According to rev-vdW-DF2, the band of the Si-O stretch of OH bonded to Si (mixed with the bend of OH bonded to Si; motion of the slab's own bonds; the higher in wavenumber of 2 such; one mode per cell) at the reacting site before the step O-H* + SiMe3(NEt2) → O-SiMe2(NEt2)* + CH4 on a-SiO2 surface at a coverage of 4.1 OH/nm² (simulation cell of 1.5 nm²) (remark: such values missed their lab check in r2SCAN+rVV10; one small patch, and a learned potential made the glass) has a harmonic wavenumber of 1039 cm-1.